orthorhombic Al<sub>2</sub>In<sub>3</sub>NSb<sub>4</sub> (Imm2) was studied in PBEsol, where its density of states within about 0.2 eV of the Fermi energy equals 0.090 states/eV per atom.